1. Zn2CdTe3(33-1) slab (space group #9), Zn2CdTe3-terminated, with Zn2CdTe3 beneath: r2SCAN+rVV10 mean specific surface energy 0.41 J/m², mean direction-averaged surface stress (tensile positive) 0.3 N/m
2. thallium nickelate(010) slab (space group #62), O-terminated, with Ni beneath and, on the other side, TlO-terminated, with O beneath: r²SCAN mean specific surface energy 1.34 J/m², mean direction-averaged surface stress (tensile positive) 0.8 N/m
3. Sc8Se(11-20) slab (space group #189), terminated by 2 Sc, with Sc beneath and, on the other side, Sc-terminated, with Sc2Se beneath: r²SCAN mean specific surface energy 1.25 J/m², mean direction-averaged surface stress (tensile positive) 0.7 N/m
4. BaPt2InSn (space group P21/m), (001) surface, ending in half a plane of Ba over Pt and, on the other side, ending in half a plane of Ba over Sn: r²SCAN mean specific surface energy 0.85 J/m², mean direction-averaged surface stress (tensile positive) 0.5 N/m
5. Mg24Ho5(100) slab (space group #217), terminated by a half layer of Mg, with Ho beneath and, on the other side, terminated by a half layer of Mg, with 4 Mg beneath: r²SCAN mean specific surface energy 0.92 J/m², mean direction-averaged surface stress (tensile positive) 0.5 N/m
6. double perovskite MoZnBa2O6(100) slab, O-terminated, with 2 Ba beneath and, on the other side, ZnMoO4-terminated, with O beneath: r²SCAN mean specific surface energy 1.12 J/m², occupied surface-state level above the bulk VBM 0.77 eV, mean direction-averaged surface stress (tensile positive) 1.9 N/m
7. Ag4CuF5 (space group I4/m), (110) surface, ending in half a plane of Ag over F: r²SCAN mean specific surface energy 0.60 J/m², mean direction-averaged surface stress (tensile positive) 0.2 N/m
8. InCuTeS(110) slab (space group #9), Cu-terminated, with S beneath and, on the other side, Te-terminated, with In beneath: r2SCAN+rVV10 mean specific surface energy 0.54 J/m², mean direction-averaged surface stress (tensile positive) 0.1 N/m
9. La4As3 (space group I-43d), (100) surface, ending in half a plane of As over 2 La: r2SCAN+rVV10 mean specific surface energy 1.13 J/m², mean direction-averaged surface stress (tensile positive) 0.3 N/m
10. SrPtGe3 (space group I4mm), (001) surface, ending in Sr over Ge and, on the other side, ending in Pt over 2 Ge: r²SCAN mean specific surface energy 1.13 J/m², mean direction-averaged surface stress (tensile positive) -0.1 N/m
11. Co2Sr2O5(110) slab (space group #9), terminated by a half layer of Co, with SrO, O and O beneath: r²SCAN mean specific surface energy 0.91 J/m², mean direction-averaged surface stress (tensile positive) 0.0 N/m
12. CuRh2Y2Si3(011) slab (space group #38), Y-terminated, with Rh, Si and Cu beneath and, on the other side, Y-terminated, with Rh, Si and Si beneath: r²SCAN mean specific surface energy 1.88 J/m², mean direction-averaged surface stress (tensile positive) 0.9 N/m
13. SrIrIn5 (space group P4/mmm), (001) surface, ending in SrIn over 2 In and, on the other side, ending in 2 In over Ir: r²SCAN mean specific surface energy 0.68 J/m², mean direction-averaged surface stress (tensile positive) 1.3 N/m
14. Na4AuTl (space group Fmmm), (010) surface, ending in half a plane of Na over 2 Au and, on the other side, ending in half a plane of Na over Na2Tl2: r²SCAN mean specific surface energy 0.37 J/m², mean direction-averaged surface stress (tensile positive) 0.3 N/m
15. IrYSi3(001) slab (space group #107), Y-terminated, with Si beneath and, on the other side, Ir-terminated, with 2 Si beneath: r²SCAN mean specific surface energy 2.00 J/m², mean direction-averaged surface stress (tensile positive) 0.4 N/m
16. ZnPt2NiSc4(10-11) slab (space group #166), Zn-terminated, with Sc beneath and, on the other side, Sc-terminated, with Pt, Sc and Ni beneath: r²SCAN mean specific surface energy 1.59 J/m², mean direction-averaged surface stress (tensile positive) 1.5 N/m
17. CaCu5-type Co5La(10-10) slab, Co-terminated, with 2 Co beneath and, on the other side, LaCo-terminated, with Co beneath: r²SCAN mean specific surface energy 1.51 J/m², mean direction-averaged surface stress (tensile positive) 2.0 N/m
18. Fe5B2(010) slab (space group #65), Fe-terminated, with Fe and Fe beneath and, on the other side, Fe-terminated, with B beneath: r²SCAN mean specific surface energy 2.67 J/m², mean direction-averaged surface stress (tensile positive) 1.9 N/m
19. AlGa3Pt4Ca2(101) slab (space group #115), terminated by 2 Ca, with PtAl beneath and, on the other side, PtGa-terminated, with PtGa and PtGa beneath: r²SCAN mean specific surface energy 1.24 J/m², mean direction-averaged surface stress (tensile positive) 0.6 N/m
20. 6H-IrSrO3(110) slab, terminated by a half layer of Sr2Ir2, with O beneath: r²SCAN mean specific surface energy 1.11 J/m², mean direction-averaged surface stress (tensile positive) 0.2 N/m
21. GaAuZr(0001) slab (space group #187), Au-terminated, with Ga beneath and, on the other side, Zr-terminated, with Au beneath: r²SCAN mean specific surface energy 1.67 J/m², mean direction-averaged surface stress (tensile positive) -1.3 N/m
22. In3CuPd2La3(0001) slab (space group #189), La3Cu-terminated, with Pd2In3 beneath and, on the other side, Pd2In3-terminated, with La3Cu beneath: r²SCAN mean specific surface energy 1.23 J/m², mean direction-averaged surface stress (tensile positive) 0.5 N/m
23. Ba3Lu2O7 (space group I4/mmm), (105) surface, ending in 4 O (out of 5 O) over Ba and, on the other side, ending in O (out of 5 O) over Ba: r²SCAN mean specific surface energy 0.83 J/m², mean direction-averaged surface stress (tensile positive) 0.2 N/m
24. Cu2SnS3 (space group Cc), (001) surface, ending in 2 S over S and, on the other side, ending in 2 Cu over Sn: r²SCAN mean specific surface energy 0.33 J/m², mean direction-averaged surface stress (tensile positive) 0.6 N/m
25. Mn12Tm(101) slab (space group #119), Mn-terminated, with 2 Mn beneath and, on the other side, Mn-terminated, with TmMn2 beneath: r²SCAN mean specific surface energy 1.79 J/m², mean direction-averaged surface stress (tensile positive) 0.5 N/m
26. HfRh3B (space group Pm-3m), (111) surface, ending in B over HfRh3 and, on the other side, ending in HfRh3 over B: r²SCAN mean specific surface energy 2.34 J/m², mean direction-averaged surface stress (tensile positive) 2.5 N/m
27. LuBiO3 (space group C2/c), (11-1) surface, ending in O over BiO and, on the other side, ending in O over BiO2: r²SCAN mean specific surface energy 1.04 J/m², occupied surface-state level above the bulk VBM 0.64 eV, mean direction-averaged surface stress (tensile positive) -0.4 N/m
28. Al8Fe4Ho(100) slab (space group #139), HoAl4-terminated, with Al beneath and, on the other side, Al-terminated, with Al and 4 Fe beneath: r²SCAN mean specific surface energy 1.66 J/m², mean direction-averaged surface stress (tensile positive) 1.3 N/m
29. filled skutterudite Fe4UP12(100) slab, UP4-terminated, with 4 P beneath and, on the other side, terminated by 4 P, with 4 Fe beneath: r²SCAN mean specific surface energy 1.54 J/m², mean direction-averaged surface stress (tensile positive) 0.5 N/m
30. Pt2YB(10-10) slab (space group #180), terminated by 2 Pt, with YB beneath and, on the other side, Pt-terminated, with Y2B2 beneath: r²SCAN mean specific surface energy 1.88 J/m², mean direction-averaged surface stress (tensile positive) 0.9 N/m
31. CdCu2SiTeSe3(110) slab (space group #8), terminated by a half layer of Cd, with Te beneath and, on the other side, terminated by a half layer of Cd, with Se beneath: r²SCAN mean specific surface energy 0.45 J/m², mean direction-averaged surface stress (tensile positive) 0.0 N/m
32. B2 ZnYb(111) slab (space group #221), Yb-terminated, with Zn beneath and, on the other side, Zn-terminated, with Yb beneath: r²SCAN mean specific surface energy 1.07 J/m², mean direction-averaged surface stress (tensile positive) 0.5 N/m